A C atom (in C6H17N2OZr; bonded to 3 H and C; one of 2 alike) of the adsorbed product of the step O-Zr(NEtMe)3* + H2O → O-Zr(NEtMe)2(OH)* + HNEtMe (earlier: Zr(NEtMe)4 binds at O-H and loses NEtMe as HNEtMe) on α-cristobalite SiO2(101) with 4.9 single silanols per nm² (coverage 0.61 per nm²) was studied in HSE06 ΔSCF on r²SCAN+rVV10 geometries (remark: not checked against measurements; the product may have lower forms), where its core-level C 1s binding-energy shift (relative to C bonded to 3 H and C in gaseous Zr(NEtMe)4) equals -0.38 eV.